| formula | space group | case | method | remark | solution energy at the highest saddle (against bulk Cr) [eV] |
|---|---|---|---|---|---|
| TaN | P-62m, hexagonal | Cr_i migration | DFT (r2SCAN) | not checked against measurements; may not be converged with the cell's size; a lower path may be missing | 9.28 |